When a nearest-neighbor Sn_Hf–N_O pair in monoclinic HfO₂ in #14 (charge +2, spin 1/2, on the O site with 3 Hf at a mean 2.08 Å, about C1 symmetry, nucleus: Hf with 6 O at 2.05 to 2.23 Å and 1 N at 2.24 Å, 2.24 Å from the atom with the most spin) is calculated with HSE06 hybrid DFT (remark: the isotropic part lacks core polarization), the ¹⁷⁷Hf HFC principal value A_ii (lowest in magnitude) is -14.3 MHz, the ¹⁷⁷Hf principal hyperfine coupling constant (middle by magnitude) is -15.0 MHz and the hafnium-177 hyperfine interaction tensor eigenvalue farthest from zero is -17.2 MHz.